Simulation summary

compound, system, functional, remark, energy relative to the monoclinic phase [meV per formula unit]
tetragonal (P42/nmc) HfO2 co-doped with 9.38 at.% Y and 9.38 at.% P (cation basis), "no applied stress, one SQS realization with cell contents Hf26Y3P3O64", r2SCAN meta-GGA, "the same calculation in r2SCAN+rVV10 missed its lab check; the tetragonal cell is distorted, and is tetragonal only on average", -48.6